Calculated properties

When a (100) slab of V<sub>5</sub>Ga<sub>3</sub> (space group I-4m2) (9.1 Å film) is calculated with N12, the work function is 4.11 eV. When a (110) slab of Sc<sub>2</sub>ZrCo<sub>3</sub> (space group P4/mmm) (8.8 Å film) is calculated with DFT (PBEsol), the work function is 3.97 eV. When a (001) slab of RuAl<sub>12</sub> (space group Im-3) (3.7 Å film) is calculated with DFT (PBEsol), the work function is 4.11 eV. We ran r2SCAN meta-GGA on the (100) surface of PdAu4Ag3 (space group I4/mmm) (10.1 Å film) and found that its work function is 4.76 eV. We ran DFT-LDA on a (101) slab of HfTi<sub>2</sub>Al<sub>4</sub> (space group I4/mmm) (4.1 Å film) and found that its work function is 4.48 eV. When a thin (100)-oriented layer of LaPdGe<sub>2</sub>Si (about 11 Å thick (on the ordered crystal's own axes)) is calculated with rev-vdW-DF2, the work function is 3.97 eV. When a (100) slab of ScZrIn (space group I4mm) (8.2 Å film) is calculated with HSE06 hybrid DFT, the work function is 3.04 eV. When a (001) slab of PtSbAs (space group P2<sub>1</sub>/c) (6.3 Å film) is calculated with r2SCAN meta-GGA, the work function is 4.97 eV. We ran DFT (PBEsol) on a (11-20) film of KIrF6 (about 8 Å thick (on the ordered crystal's own axes), with Cl for the outermost F) and found that its work function is 6.68 eV. We ran DFT (PBEsol) on a neutral v<sub>Ta</sub> center in a sheet of TaPdNiTe<sub>3</sub> (36-atom cell) and found that its work function is 4.61 eV. We ran DFT (PBEsol) on the (110) surface of RuNi2Cu (space group P4/mmm) (5.4 Å film) and found that its work function is 4.95 eV. When a (110) film of MgInSnBi (about 7 Å thick (on the ordered crystal's own axes), with Pb for the outermost In) is calculated with vdW-DF3-opt1, the work function is 4.08 eV. We ran DFT-LDA on a (001) slab of MnFe<sub>2</sub> (space group Fmmm) (11.9 Å film) and found that its work function is 4.93 eV. We ran DFT (PBEsol) on a (11-20) slab of Ru<sub>5</sub>Co<sub>2</sub> (space group R-3m) (6.6 Å film) and found that its work function is 4.54 eV. When a (100) slab of Nb<sub>4</sub>N<sub>5</sub> (space group I4/m) (10.2 Å film) is calculated with HISS+SOC, the work function is 2.96 eV. When a (101) slab of Ti<sub>2</sub>IrGe<sub>2</sub> (space group P4/mnc) (9.6 Å film) is calculated with TASK, the work function is 4.29 eV. When a (11-20) slab of Au<sub>2</sub>AgZn (space group R-3m) (13.1 Å film) is calculated with DFT (PBEsol), the work function is 4.59 eV. When a (100) slab of Mo<sub>2</sub>CoB<sub>2</sub> (space group Immm) (7.9 Å film) is calculated with HSE06 hybrid DFT (remark: doubtful: the cells may differ in a second way, such as a distortion that only some of them made, so their differences needn't come from the stated change), the work function is 4.46 eV. We ran HSE06 hybrid DFT on a (100) slab of Co<sub>2</sub>PtNi<sub>3</sub>Al<sub>6</sub> (space group P2/m) (12.2 Å film) (remark: doubtful) and found that its work function is 4.75 eV. When the (100) surface of Ru3Ir (space group Pmmn) (8.5 Å film) is calculated with WC, the work function is 5.27 eV. When a (110) slab of ZrTi<sub>2</sub>Nb<sub>2</sub>N<sub>5</sub> (space group I4mm) (8.7 Å film) is calculated with HSE06 hybrid DFT, the work function is 2.44 eV. When a (100) slab of Sc<sub>5</sub>SbTe<sub>4</sub> (space group I4/m) (9.2 Å film) is calculated with TASK, the work function is 2.64 eV. We ran HSE06 hybrid DFT on a (100) slab of Pt<sub>2</sub>Pd<sub>2</sub>Sn (space group C2/m) (9.4 Å film) and found that its work function is 4.80 eV. When the (100) surface of La3Zn2Ga (space group Cmmm) (5.2 Å film) is calculated with HSE06 hybrid DFT, the work function is 2.74 eV.